Simulation summary

1. a-InGaZnO4:Cl_i, charge -1, as a chloride ion, with Cl bonded to Zn at 2.39 Å, In at 2.70 Å, Zn at 2.71 Å, In at 2.83 Å: r2SCAN meta-GGA (remark: a learned potential made the glass) maximum harmonic wavenumber ν̃_max of the defect atoms, host held fixed 269 cm⁻¹, Bader charge on that Cl atom -0.69 e